First-principles data

crystal	symmetry	case	functional	result
Ca$_{2}$SnTe$_{3}$	P-3m1	-	DFT (r2SCAN)	crystallographic density D$_{x}$ 4.91 g cm⁻³; E$_{coh}$ 3.71 eV/atom
La$_{6}$WO$_{12}$	R-3	(0001) face, against: Si	r2SCAN+rVV10	ionization potential (semilocal DFT) 5.77 eV; electron affinity (semilocal DFT) 2.22 eV
WAl$_{3}$	C2/m	(010) face	DFT (r2SCAN)	work function φ 3.66 eV
Sr$_{2}$Bi$_{2}$O$_{2}$S$_{3}$	C2/m	substitutional germanium on the bismuth site (GeBi)	the study of a defect (r2SCAN, against HSE06's band edges)	defect formation energy at mid-gap under the most favorable growth conditions 1.34 eV
Ca3LaHf4O12	Pm	(001) surface	DFT (r2SCAN)	surface energy σ 1.29 J/m²
Cs2HfS4	Pbca	-	r2SCAN+rVV10	rigidity modulus 13 GPa; Young modulus 34 GPa
Cu6AgAu5	C2/m	-	DFT (r2SCAN)	total magnetic moment per atom 0.00 μB per atom
Ba$_{40}$ZrBi$_{15}$O$_{16}$	I4/mmm	-	r2SCAN+rVV10	crystallographic density D$_{x}$ 6.08 g cm⁻³; formation energy with respect to competing phases 110 meV atom⁻¹; E$_{coh}$ 4.32 eV/atom; DOS(E$_{F}$) 0.00 per eV per atom